Within RPBE//rev-vdW-DF2, the reaction H2O* + Cl* → HCl* + OH* on Mo(110) (remark: the saddle is mainly another motion than the bond's breaking) is found to have an activation barrier from the separately adsorbed reactants of 1.35 eV.